gas-phase ligand exchange Ni(dmap)2 + SiH(CH3)3 → NiH(dmap) + Si(CH3)3(OCH(CH2N(CH3)2)(CH3)), dmap: 1-dimethylamino-2-propoxide; ωB97X-D3(BJ); Ni-O distance (reacting bond in the first reactant): 1.84 Å; Ni-O Mayer bond order (reacting bond in the first reactant): 1.19; Hirshfeld charge on the Ni in the first reactant: 0.17 e; Si-H distance (reacting bond in the second reactant): 1.49 Å; Si-H Mayer bond order (reacting bond in the second reactant): 0.94; Hirshfeld charge on the Si in the second reactant: 0.36 e
amorphous Ga-Zn oxide (Ga:Zn = 1:1), Zn atom (bonded to 4 O; 3.34 Å from the defect) at an O vacancy holding one H (charge +1; as H on metal; the missing O was bonded to 2 Ga and 1 Zn; nearest metals Zn at 1.9 Å, Ga at 2.0 Å, Ga at 3.1 Å, Zn at 3.3 Å and Zn at 3.5 Å); HSE06 on r2SCAN geometries (remark: such values missed their lab check; a learned potential made the glass); quadrupole coupling C_Q of ⁶⁷Zn: 26.0 MHz
the reaction (CH3)2NNH2* → CH3N(CH2)NH2* + H* on Mo(110) precovered with 2.3 (EtCp) per nm², 1.75 nm² cell; harmonic transition-state theory on rev-vdW-DF2 (remark: this method missed its lab check on clean surfaces' barriers; any barrier to entering the layer is left out; may be too fast, as any rise to the separated fragments isn't counted); log10 of the reaction probability per collision from the gas (300 °C, if the layer doesn't block it): -4.0
SiO2(101) (α-cristobalite, single SiOH: 4.9 nm⁻²), Cl atom (in ClOV; bonded to V) of the adsorbed product of the step O-VOCl2* + H → O-VOCl* + HCl (earlier: VOCl3 binds at O-H and loses Cl as HCl), θ = 0.61 nm⁻²; HSE06 ΔSCF on r2SCAN+rVV10 geometries (remark: its lab check passed, but had no case like this; the product may have lower forms); core-level Cl 2p3/2 binding energy (from the vacuum level of the adsorbate-free surface, calibrated to one measured line): 204.50 eV
the reaction N2H4* → 2 NH2* on Ru(10-15) precovered with 1.8 (EtCp) per nm², 1.69 nm² cell; harmonic transition-state theory on optB88-vdW//rev-vdW-DF2 (remark: the same calculation in rev-vdW-DF2 missed its lab check on clean surfaces' barriers); log10 of the forward rate constant in s⁻¹ (200 °C): 11.4; log10 of the forward rate constant in s⁻¹ (300 °C): 11.8; log10 of the forward rate constant in s⁻¹ (400 °C): 12.0; log10 of the backward rate constant in s⁻¹ (300 °C, per site at unit coverages): -11.8
NiAl (nickel monoaluminide) (space group Pm-3m), vacancy-mediated hafnium diffusion, starting from an Hf_Ni–V_Ni pair, whose minimum-energy arrangement puts Hf on the Al sublattice; r²SCAN (remark: not checked against measurements; an upper bound; activation energies built on it missed their lab check); migration barrier (in all three dimensions): 2.77 eV; top of the highest hop in which the guest moves (above the lowest guest-vacancy pair): 1.18 eV
T-phase (P42/nmc) HfO2 (112) film with 8 layers of metal ions and vacuum on both sides, indexed with a = 3.6 Å, b = 3.6 Å, c = 5.2 Å, 1 × (O → NH) per 36 Å² on each surface; r2SCAN+rVV10 (remark: not checked against measurements; it may have no barrier to the lower form; only metastable); surface energy (mean of both faces, relative to the crystal and free NH3 and H2O at 0 K): 2.41 J/m2; energy relative to the bulk monoclinic (P21/c) phase and free NH3 and H2O at 0 K: 812.4 meV per cation; energy above the lowest structure found for this film: 39 meV per cation
diamond-cubic germanium, iron in an interstitial position (Fe(i)), neutral charge state, spin moment 2 μB, defect density 1×10²⁰ cm⁻³; r2SCAN + T-matrix and Boltzmann transport (remark: this method missed its lab check; leaves out scattering by the defect's spin or reorientation; sensitive to a small gap between the defect's levels); lattice thermal conductivity at 300 K (with only the defect's force-constant change, as if it had no mass): 46.8 W/(m K)
amorphous 2:1:1 indium-gallium-zinc oxide, Ga atom (bonded to 4 O; 3.04 Å from the defect) at an O vacancy (charge +2; the missing O was bonded to 1 In, 2 Ga and 1 Zn; nearest metals Ga at 2.1 Å, Ga at 2.3 Å, In at 2.7 Å, Ga at 3.0 Å and Zn at 3.0 Å); LAK on r2SCAN geometries (remark: such values missed their lab check; a learned potential made the glass; includes a lasting rearrangement of the glass); quadrupole coupling C_Q of ⁷¹Ga: 20.8 MHz
Al2O3 layer on the (0001) surface of GaN, O atom (bonded to 3 Al at 1.72 to 1.91 Å; 4.0 Å from the defect's centre; 3.4 Å into the amorphous Al2O3 from the interface at the N face (000-1) of GaN) at interstitial H (charge -1; 5.2 Å into the amorphous Al2O3 from the interface at the Ga face (0001) of GaN) in a stack; HSE06 ΔSCF (remark: atoms' shifts narrowly missed their lab check; one small model of the interface; the glass has partly ordered; atoms move off their sites); core-level O 1s binding-energy shift (relative to the mean line inside the amorphous Al2O3 without the defect): -1.00 eV
gaseous TaO(NH2)2, name: diamidooxotantalum; binary-encounter-Bethe (BEB) theory on G0W0 levels//ωB97X-D3(BJ) (remark: not checked against measurements); total electron-impact ionization cross section at 8 eV: 0.0707 Å²; total electron-impact ionization cross section at 10 eV: 0.360 Å²; total electron-impact ionization cross section at 12 eV: 1.07 Å²; total electron-impact ionization cross section at 15 eV: 2.70 Å²; total electron-impact ionization cross section at 20 eV: 5.38 Å²; total electron-impact ionization cross section at 30 eV: 8.93 Å²
rearranged form of amorphous Si3N4 with F and NH, one impact of a neutral 35 eV Ar atom, incident along the normal, on a line that passes 1.77 Å from H 0.7 Å above the top and 1.30 Å from N at the top, slab at 0 K, depths below the host's highest atom, negative above it; r2SCAN molecular dynamics (remark: one trajectory, not a mean; a learned potential made the glass); gain in potential energy (at 1 fs): 0.00 eV; gain in potential energy (at 6 fs): 0.17 eV; gain in potential energy (at 11 fs): 1.32 eV; gain in potential energy (at 16.3 fs): 5.27 eV; gain in potential energy (at 22.1 fs): 10.02 eV; gain in potential energy (at 29.1 fs): 15.92 eV
N on O's site with added H near the interface of amorphous Al2O3 on amorphous InGaZnO4, 0.6 Å into the amorphous InGaZnO4 from interface 2; HSE06 (remark: one site in one model; a metastable level; the glass itself may hold the carrier; the passivant doesn't stay bonded at the defect; this method missed its lab check); transition level above valence band of amorphous InGaZnO4 (+2/+1): 2.00 eV; transition level above valence band of amorphous InGaZnO4 (+1/0): 0.92 eV
amorphous In-Zn oxide (In:Zn = 1:2), In atom (bonded to 6 O; 3.81 Å from the defect) at interstitial H (charge -1; as H on metal; nearest metals Zn at 1.6 Å, In at 1.8 Å, Zn at 2.4 Å, Zn at 2.9 Å and Zn at 3.1 Å); HSE06 on r2SCAN geometries (remark: such values missed their lab check, which had only other elements; a learned potential made the glass; usually not the lowest form at this charge); quadrupole coupling C_Q of ¹¹⁵In: 241 MHz
reaction Rh(CH2CHCH2)3* + O* → Rh(CH2CHCH2)2* + CH2CHCH2O* on Rh(111) precovered with 5.7 CO per nm², slab cell with a surface area of 1.57 nm²; harmonic transition-state theory on RPBE//rev-vdW-DF2 (remark: an adsorbed state may be short-lived; the barrier may be too low, as DFT didn't follow the whole path; DFT didn't follow the whole path); log10 of the forward rate constant in s⁻¹ (200 °C, per site at unit coverages): -3.0; log10 of the forward rate constant in s⁻¹ (300 °C, per site at unit coverages): -0.2; log10 of the forward rate constant in s⁻¹ (400 °C, per site at unit coverages): 1.8
gas-phase protolysis Pt(CH3)2(cod) + CH3SH → Pt(CH3S)(CH3)(cod) + CH4, cod: 1,5-cyclooctadiene; ωB97X-D3(BJ); reaction entropy at 298 K and 1 bar: -35.1 J/(mol K); zero-point contribution to the reaction enthalpy: 6.3 kJ/mol
interstitial P in the subsurface of Si/Ti-terminated TiSi(210), axes b < c < a, 1.0 P atoms/nm², most stable site 2.15 to 4.3 Å deep; BEEF-vdW on rescaled rev-vdW-DF2 geometries (remark: the same calculation in rev-vdW-DF2 missed its lab check on pure metals; metastable, as a structure with a displaced host atom lies over 1 eV lower); absorption energy (P taken from gaseous PH3 minus 3/2 H2, negative if exothermic): 2.23 eV; energy relative to P on the surface: 3.20 eV
rutile TiO2 (space group P42/mnm), Os on Ti's site, charge +1, spin 3/2, about D2h symmetry, nucleus: O with 1 Os at 1.94 Å and 2 Ti at 2.00 to 2.01 Å, 1.94 Å from the atom with the most spin, mean of 4 alike; HSE06; isotropic ¹⁷O hyperfine coupling a: -2.74 MHz; axial ¹⁷O hyperfine coupling b (A∥ = a + 2b): 4.23 MHz; quadrupole coupling eQVzz/h of ¹⁷O: -3.55 MHz; field-gradient asymmetry η: 0.86; net spin on the atom (in its Voronoi cell): 0.147 electrons; net s spin on the atom (in its PAW sphere): 0.002 electrons
gas-phase oxidative addition of CH3OH to Cu(acac) to form CuH(CH3O)(acac), acac: acetylacetonate; ωB97M-V//ωB97X-D3(BJ) (remark: this method missed its lab check on activation energies; the saddle lies below the product); activation enthalpy at 298 K (from separated reactants, singlet path): 110.7 kJ/mol
interstitial H in amorphous In-Mg oxide (In:Mg = 5:1), 145-atom sample no. 2, Fermi level at the conduction band minimum, against ½H2; DD-PBE0 (remark: a learned potential made the glass; not checked against measurements); formation energy at the most stable site (charge +1): -1.22 eV; formation energy at the most stable site (charge -1, counting only the hydride at -1): 0.62 eV
additional Ti atom in organosilicate glass (SiCOH) with a 25% fraction of CH2 bridging groups, most stable site in each amorphous cell, cell-averaged; DD-PBE0 on r2SCAN geometries (remark: not checked against measurements; the glass is a bond-switching model); transition level above valence band (+3/+2): 1.05 eV; transition level above valence band (+2/+1): 4.10 eV; transition level above valence band (+1/0): 5.08 eV
layered hexagonal (held flat) Zn0.67Mg0.33O with Ca on 4.17% of the cation sites, stress-free, one quasi-random Zn30Mg16Ca2O48 cell; LDA (remark: not checked against measurements); energy relative to the wurtzite phase: 42.1 meV per formula unit
bare (-111) surface of monoclinic ZrO2, Cl atom (bonded to 2 Zr of the surface) of reacted SiH3Cl (split into SiH3 (on O) and Cl (on Zr)), θ = 0.75 nm⁻²; HSE06 ΔSCF on r2SCAN+rVV10 geometries (remark: not checked against measurements; other products may be lower); core-level Cl 2p3/2 binding-energy shift (relative to Cl bonded to Si in gaseous SiH3Cl): -2.98 eV
amorphous gallium zinc oxide (2:1 Ga:Zn) with one O replaced by F, O site originally coordinated by two Ga at 1.80 and 1.84 Å and one Zn at 2.13 Å; HISS (remark: a learned potential made the glass; not checked against measurements; one site in one model; one of its charges may have a lower form; the ion has left its site, so it's more like an interstitial near a neutral vacancy); transition level below conduction band (+1/-1): 0.18 eV
amorphous Al3O3N, one Kr atom, at one cell's lowest site, centred 2.48 Å from the nearest atom of the undisturbed glass, closest contact Kr to O 2.75 Å, at rest; r2SCAN+rVV10 (remark: a learned potential made the glass); Bader charge of Kr: -0.02 e; largest displacement of an atom of the glass: 0.34 Å; strain energy of the glass: 0.46 eV
InGaZnO4 (indium gallium zinc oxide) (space group P2/m), fluorine-tungsten pair (F(O)–W(In)), cation-ordered model, In site with 6 nearest-neighbour O averaging 2.19 Å, O site with 1 Ga and 3 In nearest neighbours averaging 2.15 Å, net spin moment 1 μB for charge +3 and 2 μB for charge +2; HSE06 (remark: the pair isn't bound at some charges; such values missed their lab check); relaxation energy (charge +3, from the geometry of charge +2): 1.06 eV; Huang Rhys factor (charge +3, from the geometry of charge +2): 39; effective phonon energy (charge +3, along the +3/+2 configuration coordinate): 22 meV; effective phonon energy (charge +2, along the +3/+2 configuration coordinate): 23 meV; emission width at 0 K (hole capture at charge +2): 0.41 eV
In-Ga-O in the amorphous phase (In:Ga at. ratio 3:1), O atom (bonded to 2 In and 2 Ga at 1.84 to 2.43 Å), pristine, quenched model 7; r²SCAN (remark: such values missed their lab check; a learned potential made the glass); quadrupole coupling C_Q of ¹⁷O: -3.77 MHz; field-gradient asymmetry η: 0.59
substitutional nitrogen on the silicon site in the vicinity of the polar-face 4H-SiC/SiO2 interface, in 4H-SiC, 0.6 Å from C-face SiO2/4H-SiC(000-1) interface 2, site coordinated by 4 C; HSE06 (remark: one site in one model; this method missed its lab check); isotropic C-13 hyperfine coupling of the atom with the most spin (charge state 0): 116.9 MHz
diamond cubic elemental silicon (space group Fd-3m), bismuth-nitrogen pair (Bi(Si)–N(i)), charge +1, spin 1/2, about Cs symmetry, nucleus: N with 3 Si at 1.73 to 1.76 Å, part of the defect, 1.73 Å from the atom with the most spin; DD-PBE0 on HSE06 geometries (remark: sensitive to the k-mesh); quadrupole coupling eQVzz/h of ¹⁴N: -2.33 MHz; net spin on the atom (in its Voronoi cell): 0.026 electrons
amorphous 1:1:4 indium-gallium-zinc oxide, O atom (bonded to 2 Ga and 2 Zn; 3.15 Å from the defect) at interstitial H (charge -1; as H on metal; nearest metals Zn at 1.8 Å, Ga at 1.8 Å, Zn at 2.2 Å, Zn at 2.5 Å and Zn at 2.7 Å); r²SCAN (remark: such values missed their lab check; a learned potential made the glass; usually not the lowest form at this charge); quadrupole coupling C_Q of ¹⁷O: 1.04 MHz; field-gradient asymmetry η: 0.41
bare CoSi2(111), ending in a Si-Co-Si trilayer, surface Co atom (bonded to 7 Si, and to I of the adsorbate; 0.5 Å below the adsorbate-free surface's top heavy atom; one of 3 alike) beside reacted SiI4 (split into I2Si (on Co and Si) and 2 × I (on Co and Si)), coverage 0.91 per nm²; RPBE ΔSCF on r2SCAN+rVV10 geometries (remark: its lab check passed, but had no case like this; its calibration, in a metal, may not carry over; other products may be lower); core-level Co 2p3/2 binding energy (from the Fermi level, calibrated to one measured line): 778.47 eV
grain-boundary S in fcc Au, S11 (113)[1-10] symmetric tilt boundary, 0.71 nm² per solute atom; r²SCAN (remark: this method missed its lab check); segregation energy from a substitutional site in bulk Au (negative if bound) (most stable site): -0.30 eV